Computed values

CaRbCO3F (P-6m2, No. 187)
functional: r2SCAN
low-frequency dielectric constant: 7.1

PtV2 (Fmmm, No. 69)
functional: PBEsol
bulk modulus K: 244 GPa

AuCaAs (P63mc, No. 186)
functional: PET-OMAD-S (machine-learned potential)
remark: without LO-TO splitting
highest Γ-point phonon frequency: 221 cm⁻¹

Al2BP3 (I-4m2, No. 119), +6.75% shear strain between [110] and [001]
functional: HSE06
computed electronic band gap: 1.35 eV

HfSb2 (I4/mcm)
functional: r2SCAN
heat of formation: -0.46 eV atom⁻¹

MgGa2GeN4 (Pm)
functional: r2SCAN
density: 5.233 g/cm3
average nearest-neighbor distance ⟨dNN⟩: 1.895 angstrom
a-axis lattice constant: 5.169 angstrom
lattice parameter b: 3.176 angstrom
lattice constant c: 5.652 angstrom
conventional unit-cell parameter β: 90.07 degrees

Hf2W3Pt (R-3m)
functional: HSE06
single-crystal elastic constant C33: 420.6 GPa
single-crystal elastic constant C44: 74.24 GPa
isotropic Poisson ratio (VRH): 0.325
polycrystalline longitudinal sound velocity: 4.578 km s⁻¹
polycrystalline transverse sound velocity: 2.329 km s⁻¹
θD from elastic constants: 297.6 K

NbAu3Te4 (P-43m, No. 215), -2% biaxial strain in the (110) plane
functional: HSE06
computed electronic band gap: 1.44 eV

ZnCd3S4 (P63mc)
functional: HSE06
remark: doubtful: it includes the strain energy of another functional's geometry
CdS–ZnS mixing energy (P63mc endmembers as reference): 6.789 meV/atom

Ga4ZnP4S (R3m, No. 160), +1.5% biaxial strain in the (11-20) plane
functional: HSE12
computed electronic band gap: 2.41 eV

Ta4Re (R-3m)
functional: HSE03
remark: without LO-TO splitting
highest Γ-point phonon frequency: 196 cm⁻¹

SnGe3S2Se2 (R3m, No. 160), -0.5% biaxial strain in the (0001) plane
functional: r2SCAN
remark: doubtful: it relaxed to a cell whose proportions differ from the given one's by over 8%
lowest optical phonon frequency at Γ (imaginary shown as negative): 38.99 cm⁻¹

In4As3Sb (Amm2)
functional: r2SCAN
heat of formation: -0.33 eV atom⁻¹

TiGa2MgO6 (R3, No. 146)
functional: HSE06
lowest optical phonon frequency at Γ (imaginary shown as negative): 156.6 cm⁻¹

Al4NP2As (R3m, No. 160)
functional: LDA
V/N: 17.9 Å³ per atom

Nb5CN4 (P-6m2, No. 187)
functional: r2SCAN
basal-plane ρe-ph at 300 K: 17.37 μΩ·cm
c-axis electron-phonon resistivity at 300 K: 60.80 μΩ·cm
electron-phonon mass enhancement parameter λ: 0.223
mean free path le of conduction electrons at 300 K: 10.11 nm